DFT results

| Compound | Space group | System | Theory | Result |
|---|---|---|---|---|
| Hg2SSe | Cm, monoclinic | on the lattice of Cd2SSe | PBE | average nearest-neighbour interatomic distance 2.600 angstrom; mean distance between the mercury site and the 4 closest atoms 2.628 angstrom |
| BiInSb2Te6 | - | sheet, +1.2% biaxial strain in its plane | PBEsol | average nearest-neighbour interatomic distance 2.985 angstrom; vertical height h between the lowest and highest atoms 7.242 angstrom; shortest Bi nearest-neighbour distance 2.992 angstrom; maximum first-shell bond length around bismuth 3.236 angstrom |
| HfZr3O8 | Amm2, orthorhombic | +3% biaxial strain in the (010) plane, other dimensions held | PBEsol | average nearest-neighbour interatomic distance 2.068 angstrom; shortest Zr nearest-neighbour distance 2.059 angstrom; maximum first-shell bond length around zirconium 2.097 angstrom |
| Li3N-type Na3N | - | +2.25% shear strain between [0001] and [1-100] | PBEsol | average nearest-neighbour interatomic distance 2.458 angstrom; shortest N nearest-neighbour distance 2.359 angstrom; maximum first-shell bond length around nitrogen 2.557 angstrom |